formula	space group	case	functional	remark	result
monoclinic Ca2MnSbO6	C2/m	neutral point defect H_i, 40-atom cell	r2SCAN	not the ground state	calculated width of the largest electronic gap close to E_F 0.532 eV; calculated ε(lowest unoccupied) − ε(highest occupied) 0.000 eV
orthorhombic Sc4Ga3Ge	Pmm2	-	HSEsol	-	electronic DOS in a window of about ±0.4 eV centered on the Fermi energy 0.546 states/eV per atom
cubic barium polonide	Fm-3m	-	r2SCAN	-	calculated direct gap E_g,dir 2.254 eV
cubic IrCoCuAl	F-43m	(110) face, 6.2 Å film	HSE06	-	magnetization M 0.48 μB per atom